Calculated properties

DFT-r2SCAN predicts that W2PtIr [Amm2] has a V/N of 15.1 Å³/atom. DFT-HSE06 predicts that the yttrium ruthenium phosphide YRu<sub>2</sub>P<sub>2</sub> [I4/mmm, #139] has a V/N of 15.3 Å³/atom.